formula	case	theory	remark	result
the reaction NH2* → NH* + H* on Rh(111) precovered with 7.9 NH per nm²	1.01 nm² cell	rev-vdW-DF2	this method missed its lab check on clean surfaces' barriers; the layer rearranges into a higher form than its reference, and a lower one may exist; the barrier may be too high, as the path starts above the reactants' lowest state	intrinsic activation energy of the surface step, from the adsorbed reactant 1.44 eV
*Ti(NH3)Cl3 → *Ti(NH3)Cl2 + *Cl on the N/Ti-terminated TiN(100) facet	-	rev-vdW-DF2	this method missed its lab check	intrinsic activation energy of the surface step, from the adsorbed reactant 0.99 eV
Hacac* → acac* + H* on the Mo(110) surface	Hacac: acetylacetone (enol), acac: acetylacetonate	RPBE//rev-vdW-DF2	-	intrinsic activation energy of the surface step, from the adsorbed reactant 0.50 eV; transition-state energy referenced to the vapor-phase reactant -0.13 eV
reaction cyclo[C(CH3)CH2CH2CHCH]* → MeCpH* + H* on Al/Sc-terminated Al3Sc(111)	MeCpH: 1-methylcyclopentadiene	rev-vdW-DF2	this method missed its lab check	intrinsic activation energy of the surface step, from the adsorbed reactant 0.72 eV